Calculated properties

Q: What does DFT-r2SCAN give for rhombohedral BaCeO3 [R-3c]?
A: The EFG V_zz (O) is 1.22 ×10²¹ V/m², the EFG asymmetry parameter η at the O site is 0.63, the magnitude of the O quadrupole coupling constant is 0.758 MHz and the max. NQR freq. (O) is 0.213 MHz.

Task: estimate the r2SCAN+rVV10 result for BrF4·2HF [Pc].
Answer: EFG V_zz (Br) -94.9 ×10²¹ V/m², EFG asymmetry parameter η at the Br site 0.00, magnitude of the Br quadrupole coupling constant 708 MHz and max. NQR freq. (Br) 354 MHz

Task: estimate the r2SCAN+U result for Mn3Sb(PO4)4 [Pm].
Answer: EFG V_zz (Sb) 12.6 ×10²¹ V/m², EFG asymmetry parameter η at the Sb site 0.71, magnitude of the Sb quadrupole coupling constant 165 MHz and max. NQR freq. (Sb) 45.9 MHz

Task: estimate the DFT-r2SCAN result for Mg2CoH4 [Cmcm].
Answer: EFG V_zz (Mg) -2.00 ×10²¹ V/m², EFG asymmetry parameter η at the Mg site 0.64, magnitude of the Mg quadrupole coupling constant 9.64 MHz, max. NQR freq. (Mg) 2.71 MHz, EFG V_zz (Co) -1.78 ×10²¹ V/m² and EFG asymmetry parameter η at the Co site 0.58

Task: estimate the DFT-r2SCAN result for Nb2V3Ge [P6_3/mmc].
Answer: EFG V_zz (Nb) -4.36 ×10²¹ V/m², EFG asymmetry parameter η at the Nb site 0.00, magnitude of the Nb quadrupole coupling constant 33.7 MHz, max. NQR freq. (Nb) 5.62 MHz, EFG V_zz (V) 1.22 ×10²¹ V/m² and EFG asymmetry parameter η at the V site 0.81

Q: What does r2SCAN+rVV10 give for La6SnAs2Se3 [C2/m]?
A: The EFG V_zz (Sn) is -0.97 ×10²¹ V/m², the EFG asymmetry parameter η at the Sn site is 0.39, the EFG V_zz (As) is 1.39 ×10²¹ V/m², the EFG asymmetry parameter η at the As site is 0.40, the magnitude of the As quadrupole coupling constant is 10.5 MHz and the max. NQR freq. (As) is 5.38 MHz.

Q: What does r2SCAN+rVV10 give for Ba3MnS5 [I4/mcm]?
A: The EFG V_zz (Mn) is 1.17 ×10²¹ V/m², the EFG asymmetry parameter η at the Mn site is 0.00, the magnitude of the Mn quadrupole coupling constant is 9.35 MHz and the max. NQR freq. (Mn) is 2.80 MHz.

Task: estimate the DFT-r2SCAN result for NbIrGa [P-62m].
Answer: EFG V_zz (Nb) 6.88 ×10²¹ V/m², EFG asymmetry parameter η at the Nb site 0.54, magnitude of the Nb quadrupole coupling constant 53.2 MHz, max. NQR freq. (Nb) 8.66 MHz, EFG V_zz (Ga) 6.74 ×10²¹ V/m² and EFG asymmetry parameter η at the Ga site 0.26